Simulation summary

AlAu (space group P2_1/m) (r²SCAN geometry, b < a < c setting) was studied in r2SCAN + SOC + Boltzmann transport with a constant relaxation time (remark: the same calculation in r2SCAN missed its lab check on Hall coefficients for a constant mean free path; a component's sign depends on the scattering that is assumed; so anisotropic that a polycrystal's value can lie far from the mean), where its ordinary weak-field Hall coefficient at 295 K (negative if electron-like) (averaged over directions) equals -0.081 ×10⁻¹⁰ m³/C.
Within DFT-r2SCAN, a free-standing 1.23 nm thick (111) film of CoSi2 (space group Fm-3m) (12 atomic layers, both faces Si-terminated and cut 0.77 Å above the next Co layer, with 8.2 Cl atoms/nm² adsorbed in an ordered layer on the top face, 300 K, current along [10-1]) (remark: not checked against measurements) is found to have a ballistic conductance per width of 11.0 G₀/nm, a ballistic conductance per cross-sectional area of 0.692 ×10¹⁵ S/m², a ratio to the bulk's ballistic conductance per area of 0.867, a ratio to the bulk's conductivity (at the same constant relaxation time) of 0.664 and a ratio to the clean film's ballistic conductance (along the same crystal direction) of 0.809.
the first intermediate in the aqueous cleavage of the Si-O bond of SiF3-OPO(OH)2 (a cluster model of phosphosilicate glass) by HF (3 further explicit waters, etchant at 1 mol/L, associative path; at this point: adduct) was studied in ωB97M-V/SMD//B3LYP-D4, where its Si-O Wiberg bond order (bond to the leaving group) equals 0.61, its intrinsic atomic orbital charge on the central Si equals 2.07 e and its intrinsic atomic orbital charge on the leaving O equals -0.98 e.
Within r2SCAN-D4//ωB97X-D3(BJ), the gas-phase dissociative ionization e⁻ + AlH(nBu) → AlH + nBu⁺ (rearranged) + 2 e⁻ (remark: not checked against measurements) is found to have a thermochemical threshold energy at 0 K of 9.01 eV.
Within ωB97X-D3(BJ), gaseous Te(SiMe3)Cl⁻ (doublet, anion of: chloro(trimethylsilyl)tellurium) is found to have a Te-Si distance of 2.445 Å, a Te-Cl distance of 2.930 Å and a Cl-Te-Si angle of 79 degrees.
Within binary-encounter-Bethe (BEB) theory on Hartree-Fock orbitals with an ωB97M-V threshold, gaseous InCl2(NEt2) (name: dichloro(diethylamido)indium) (remark: not checked against measurements) is found to have an electron-impact ionization rate coefficient (Maxwellian electrons, kT = 2 eV) of 5e-16 m³/s, an electron-impact ionization rate coefficient (Maxwellian electrons, kT = 3 eV) of 4e-15 m³/s, an electron-impact ionization rate coefficient (Maxwellian electrons, kT = 5 eV) of 2.7e-14 m³/s and an electron-impact ionization rate coefficient (Maxwellian electrons, kT = 10 eV) of 1.5e-13 m³/s.
The C_i defect in silicon-I (0 charge state, C_2v configuration) was studied in PBEsol at r2SCAN's lattice, where its bond length C-Si (the shortest at the defect, 64-site cell, one k-point) equals 1.752 Å.
An O atom (bonded to 1 In and 3 Zn; 2.84 Å from the defect) at an O vacancy (charge +2; the missing O was bonded to 2 In and 2 Zn; nearest metals Zn at 2.4 Å, In at 2.4 Å, In at 2.4 Å, Zn at 2.9 Å and Zn at 3.4 Å) in a-InGaZnO (In:Ga:Zn = 1:1:4) was studied in DFT-r2SCAN (remark: not checked against measurements; a learned potential made the glass; without the cell's charged background, about 0.2 eV higher per unit of positive charge; with the core hole its sign may differ), where its initial-state O 1s binding-energy shift (relative to its element's mean in the defect-free film) equals 0.46 eV and its initial-state O 1s binding-energy shift (relative to the same atom without the defect) equals 0.48 eV.
Within ωB97M-V//PBE0-D3(BJ), the gas-phase reaction TiCp2(NMe2)2 → TiCp2H(NMe2) + MeN=CH2 (remark: not checked against measurements) is found to have an activation enthalpy at 298 K (one step) of 208.3 kJ/mol, a Gibbs energy of activation at 298 K and 1 bar (one step) of 213 kJ/mol, a Gibbs energy of activation at 500 K and 1 bar (one step) of 217 kJ/mol and a Gibbs energy of activation at 700 K and 1 bar (one step) of 220 kJ/mol.
Within r2SCAN+rVV10, a CoSi2/Hf0.5Zr0.5O2/CoSi2 capacitor (polar Pca2_1 (001) film, (110) electrodes, short-circuited) (8 cation planes thick, ordered alloy, fluorite-type CoSi2 strained to fit the film, abrupt single-domain model, polarization counted from cubic fluorite, planes counted from the interface that the polarization points away from) (remark: not checked against measurements) is found to have an out-of-plane polar cation-anion offset in cation plane 2 of 0.31 Å, an out-of-plane polar cation-anion offset in cation plane 3 of 0.31 Å, an out-of-plane polar cation-anion offset in cation plane 4 of 0.32 Å, an out-of-plane polar cation-anion offset in cation plane 5 of 0.33 Å, an out-of-plane polar cation-anion offset in cation plane 6 of 0.33 Å and an out-of-plane polar cation-anion offset in cation plane 7 of 0.32 Å.
the gas-phase dissociation GaMe(vinyl) → GaMe + C2H3 was studied in PBE0-D3(BJ)//ωB97X-D3(BJ) (remark: not checked against measurements), where its bond dissociation energy at 0 K equals 1.78 eV.
Al(CH3)2Cl2* + TaCl4* → Ta(CH3)Cl4* + Al(CH3)Cl2* on Al3Ta(110) (Al termination) was studied in harmonic transition-state theory on RPBE//rev-vdW-DF2 (remark: the saddle is only one stage's, and another may be higher; DFT didn't follow the whole path; further bonds break past the saddle), where its log10 of the backward rate constant in s⁻¹ (300 °C, per site at unit coverages) equals -5.4.
the reaction Ru(EtCp)2(g) + [Al(CH3)2Cl]2(g) → RuAl(s) + Al(CH3)Cl2(g) + 2.12 cyclo[C(CHCH3)CHCHCHCH](g) + 7/10 H2(g) + 2.16 CH4(g) was studied in ωB97M-V with measured sublimation enthalpies and rev-vdW-DF2's formation energy of the solid (remark: this method missed its lab check), where its reaction enthalpy at 298 K equals 2.08 eV.
The reaction Cl* + H* → HCl(g) (recombinative desorption) at two bonded surface atoms (Al-Cl and N-H) on otherwise uncovered (10-10) surface of AlN (in-plane supercell area 1.23 nm²) was studied in HSE06-D3(BJ)//r2SCAN+rVV10 (remark: not checked against measurements), where its reaction energy (to the separated products) equals 3.59 eV.
body-centered cubic mercury (structure optimized with r2SCAN) was studied in HSE06 + Boltzmann transport with a constant mean free path (remark: not checked against measurements; the lattice has imaginary phonons at 295 K in one or more functionals), where its transverse orbital magnetoresistance Δρ/ρ (averaged over three axes, with field times mean free path at 100 T nm) equals 0.87 %, its transverse orbital magnetoresistance Δρ/ρ (averaged over three axes, with field times mean free path at 1000 T nm) equals 37 %, its longitudinal orbital magnetoresistance Δρ/ρ (averaged over three axes, with field times mean free path at 100 T nm) equals 0.38 % and its longitudinal orbital magnetoresistance Δρ/ρ (averaged over three axes, with field times mean free path at 1000 T nm) equals 14 %.
Within scalar-relativistic r2SCAN, the He + Hf system (two neutral atoms in free space) (in the lowest electronic state located) is found to have a highest occupied orbital energy (0.1 Å apart) of -4.08 eV, a highest occupied orbital energy (0.125 Å apart) of -4.05 eV, a highest occupied orbital energy (0.15 Å apart) of -3.99 eV, a highest occupied orbital energy (0.2 Å apart) of -3.86 eV, a highest occupied orbital energy (0.25 Å apart) of -4.60 eV and a highest occupied orbital energy (0.3 Å apart) of -4.42 eV.
A Hf atom (in C4H11HfN2; bonded to 2 N and C, and to 2 O of the surface) of the adsorbed product of the step O-Hf(NMe2)3* → O-Hf(NMe2)(NMeCH2)* + HNMe2 (earlier: Hf(NMe2)4 binds at O-H and loses NMe2 as HNMe2) on hydroxylated monoclinic HfO2(-111), with 2.3 terminal OH and 2.3 bridging OH per nm² (coverage 0.76 per nm²) was studied in HSE06 ΔSCF on r2SCAN+rVV10 geometries (remark: its lab check passed, but had no case like this; the product may have lower forms; less sure for a transition metal in a compound), where its core-level Hf 4f7/2 binding-energy shift (relative to the substrate's own line) equals -0.90 eV.
The reaction O-H* + SiMe2(C2H4CF3)(NMe2) → O-SiMe2(C2H4CF3)* + HNMe2 (SiMe2(C2H4CF3)(NMe2) = (dimethylamino)dimethyl(3,3,3-trifluoropropyl)silane) on amorphous SiO2 with 4.1 OH per nm² (1.45 nm² cell, gas at 10 Pa) was studied in transition-state theory on HSE06-D3(BJ)//r2SCAN+rVV10 (remark: r2SCAN+rVV10 missed its lab check on sticking probabilities; one patch of a glass that a learned potential made; the saddle may be that of another motion; the slab has a lower form), where its Arrhenius activation energy of the reaction from the adsorbed state (250 °C) equals 0.80 eV, its log10 of the rate constant of the reaction from the adsorbed state in s⁻¹ (250 °C) equals 3.9, its log10 of the reverse rate constant in s⁻¹ (250 °C) equals -0.7 and its log10 of the reaction probability per collision (250 °C) equals -4.5.
Within transition-state theory on optB88-vdW//r2SCAN+rVV10, the reaction HfCp(NMe2)3 → Hf(C5H5)(NMe2)2* + NMe2* (HfCp(NMe2)3 = (cyclopentadienyl)tris(dimethylamido)hafnium) at a full inhibitor layer of isopropanol (bound by iPrOH → C3H7O* + ½ H2; 4.0 per nm²) on clean W(110) (cell footprint 1.48 nm², gas pressure set to 10 Pa) (remark: not checked against measurements; a product has no bond to the surface, and might desorb; the product can fall back, so it assumes a further step that takes 1 s; with estimated vibrations) is found to have a log10 of the net rate per site in s⁻¹, ignoring competing reactions (150 °C) of -34.5, a log10 of the net rate per site in s⁻¹, ignoring competing reactions (250 °C) of -29.5 and a log10 of the net rate per site in s⁻¹, ignoring competing reactions (350 °C) of -27.6.
Within PBE0-D3(BJ)//ωB97X-D3(BJ), the gas-phase abstraction AlCl3 + H → AlCl2 + HCl is found to have a reaction enthalpy at 298 K of 47.7 kJ/mol.
an Zn atom inserted into amorphous InGaZnO4 (charge state q = +2, arithmetic mean over cells) was studied in DFT-r2SCAN (remark: a learned potential made the glass), where its Bader charge of Zn (at the start of migration) equals 1.31 e, its net spin moment (at the start of migration) equals 0 μB, its distance from Zn to its nearest atom (at the start of migration) equals 1.94 Å and its strain energy of the glass (at the start of migration) equals 2.42 eV.
ZrCl4 on the 0.25 ML fcc-O (2×2) precovered Ir(111) surface (adsorbed as the whole molecule, 0.98 per square nanometre) was studied in rev-vdW-DF2 (remark: not checked against measurements), where its adsorption energy (negative if bound) equals -2.10 eV.
Within DFT-r2SCAN, the Au_Co defect in B20 cobalt monosilicide (remark: not checked against measurements) is found to have a lowest principal value of the elastic dipole (positive if it expands the crystal) of 13.7 eV, a middle principal value of the elastic dipole (positive if it expands the crystal) of 13.7 eV and a highest principal value of the elastic dipole (positive if it expands the crystal) of 17.3 eV.
Within DFT-r2SCAN, an In atom (neighbours O at 2.07, 2.07, 2.09 and 2.17 Å; nearest metal Zn at 3.00 Å; 1.93 Å from the defect) at an O vacancy (charge +1; the missing O was bonded to 4 In; nearest metals In at 1.9 Å, In at 2.1 Å, In at 2.1 Å, In at 2.5 Å and Zn at 3.2 Å) in a-InGaZnO (In:Ga:Zn = 5:1:3) (remark: a learned potential made the glass; the structure isn't a minimum in HSE06; it may ionize in a larger cell; this form is never the stable one in HSE06) is found to have a net s spin on the atom (in its PAW sphere) of 0.026 electrons, a net p spin on the atom (in its PAW sphere) of 0.023 electrons and a net d spin on the atom (in its PAW sphere) of 0.008 electrons.